Simulation summary

crystal, space group, theory, result
ordered YSc0.5Al0.5N2, R-3m, DFT (PBE), calculated density 5.139 g/cm^3; average nearest-neighbor distance ⟨d_NN⟩ 2.279 Å; lattice parameter a 3.282 Å; cell length c 31.77 Å; average Al-site bond length (6 nearest neighbors) 2.201 Å
Ge1 Si1 Ta1, Pmc21, DFT (PBEsol), calculated density 9.846 g/cm^3; average nearest-neighbor distance ⟨d_NN⟩ 2.561 Å; lattice parameter a 3.384 Å; b lattice parameter 8.859 Å; cell length c 6.338 Å; average Ta-site bond length (9 nearest neighbors) 2.705 Å